DFT results

Crystal  Case  Method  Result
Sr single atom + V_S(top) + V_S(bottom), nearest pair, in free-standing 1T-HfS₂ monolayer  at the relaxed adatom position  r2SCAN+rVV10  Bader partial charge of strontium 1.47 e; shortest Sr–S distance d_min 2.82 Å; shortest Sr–Hf distance d_min 3.54 Å
monoclinic HfO₂  niobium-strontium pair (Nb_Hf–Sr_Hf), charge -1, atom: Sr with 7 O at 2.28 to 2.47 Å, part of the defect  DFT (r2SCAN)  ground-state partial charge on strontium from Bader analysis 1.58 e